Calculated properties

trigonal F6MgSnV in #163 | r2SCAN+U | average Bader charge of Mg: 1.79 e | average Bader charge of Sn: 1.71 e | average Bader charge of V: 1.61 e | average Bader charge of F: -0.85 e
orthorhombic ordered Ga0.2Al0.8P in #44 | r²SCAN | average Bader charge of Ga: 0.92 e | average Bader charge of Al: 2.19 e | average Bader charge of P: -1.93 e
triclinic C18H18AuN6NaO2S6 in #2 | r2SCAN+rVV10 | average Bader charge of Na: 0.89 e | average Bader charge of Au: 0.38 e | average Bader charge of C: 0.33 e | average Bader charge of O: -1.27 e | average Bader charge of N: -1.35 e | average Bader charge of H: 0.06 e
FeRuS2 in P-4m2 | r2SCAN+rVV10 | average Bader charge of Fe: 0.81 e | average Bader charge of Ru: 0.38 e | average Bader charge of S: -0.60 e
rhombohedral Na2Np3PbS8 in #160 | r2SCAN+rVV10 | average Bader charge of Na: 0.86 e | average Bader charge of Pb: 1.12 e | average Bader charge of Np: 2.06 e | average Bader charge of S: -1.13 e
orthorhombic Se3SnZr in #62 | r2SCAN+rVV10 | average Bader charge of Zr: 2.03 e | average Bader charge of Sn: 0.93 e | average Bader charge of Se: -0.99 e
trigonal AsCoNiO6 in #163 | r2SCAN+U | average Bader charge of Ni: 1.48 e | average Bader charge of Co: 1.70 e | average Bader charge of As: 2.89 e | average Bader charge of O: -1.01 e
tetragonal Al2LaPt2 in #139 | r²SCAN | average Bader charge of La: 1.67 e | average Bader charge of Pt: -2.71 e | average Bader charge of Al: 1.87 e